Simulation summary

At the r2SCAN shifted to the HSE06 gap level, RbReO4 (space group I41/a) shows a direct absorption onset at α = 1 μm⁻¹ of 5.96 eV, a calculated absorption onset energy minus bandgap of 0.14 eV, a direct absorption onset at α = 10 μm⁻¹ of 6.02 eV, a direct contribution to the absorption coefficient at 589 nm of 0.00 per μm and an ideal solar conversion efficiency of a 0.5 micron thick PV cell without phonon-assisted absorption of 0.0 %.